Experimentally, PtTe2 (P-3m1) has a = 4.01, c = 5.201 Å (CdI2 type) and a density of 9.8 g/cm³ (CdI2 type, single crystal, slightly Pt-deficient, trace S, hydrostatic weighing). At the r2SCAN+D3(BJ) level, moncheite (PtTe2) shows a lattice parameter a of 4.040 Å, a lattice parameter c of 5.262 Å, a density ρ of 10.05 g/cc, a mean distance to the closest neighbouring atom of 2.700 Å and an average bond length from Te to its 3 closest atoms of 2.700 Å. At the MACE-MPA-0 (machine-learned potential) level, ordered Mg0.5Zn0.5Hf0.25Zr1.75 (I4mm) (+3% [001] uniaxial strain, lateral dimensions fixed) shows a lowest optical phonon frequency at Γ (imaginary shown as negative) of 61.65 cm⁻¹.